DFT results

crystal & space group & system & method & remark & result \\
\hline
monoclinic HfO2 & P21/c & Mn on Hf's site, net spin 4 μB at charge -1 and 5 μB at charge -2 & r2SCAN + one-dimensional multiphonon theory with HSE06 coupling & the host also self-traps holes; from an extrapolated curve; other routes probably dominate; such values missed their lab check badly, and real capture can be far faster & σ$_{p}$(T = 300 K) for direct multiphonon capture of a hole at a defect of charge -2 3.6e-18 cm² \\
Si$_{0.5}$Ge$_{0.5}$(100)-(2×1) with its dimer atoms each bearing one H & - & etch step (*Ge)2(*SiH)GeH + H2O(g) → (*Ge)(*SiH)GeH(OH) + *GeH (H2O breaking the Ge-Ge back bond), 1.22 nm² cell & transition-state theory on HSE06-D3(BJ)//r2SCAN+rVV10 & r2SCAN+rVV10 missed its lab check on barriers; one random arrangement of the alloy & log10 of the gas-surface reaction rate per open site in s⁻¹ at 1 Torr and 25 °C, gas phase as the initial state -23.1; log10 of the gas-surface reaction rate per open site in s⁻¹ at 1 Torr and 250 °C, gas phase as the initial state -12.1; log10 of the gas-surface reaction rate per open site in s⁻¹ at 1 Torr and 600 °C, gas phase as the initial state -6.2; log10 of the surface reaction rate constant in s⁻¹ at 25 °C, from the adsorbed state -17.1; log10 of the surface reaction rate constant in s⁻¹ at 250 °C, from the adsorbed state -5.1 \\
amorphous In-Ga-Zn oxide (In:Ga:Zn = 1:2:1) & - & In atom (bonded to 5 O; 3.45 Å from the defect) at an O vacancy holding one H (charge +1; as H on metal; the missing O was bonded to 1 In, 2 Ga and 1 Zn; nearest metals Zn at 1.9 Å, In at 2.0 Å, Ga at 2.4 Å, Ga at 2.9 Å and Ga at 3.2 Å) & HSE06 on r2SCAN geometries & such values missed their lab check, which had only other elements; a learned potential made the glass; includes a lasting rearrangement of the glass & ¹¹⁵In quadrupolar coupling constant C_Q 279 MHz \\
wurtzite Al$_{0.67}$Sc$_{0.33}$N doped with 8.33% B on the cation sites & - & stress-free, one quasi-random Al28Sc16B4N48 cell, single domain & HSE06 & not checked against measurements & piezoelectric constant e$_{33}$ 2.17 C/m²; piezoelectric constant e$_{31}$ -0.76 C/m²; piezoelectric constant e$_{15}$ -0.24 C/m²; e$_{31}$,f -2.16 C/m² \\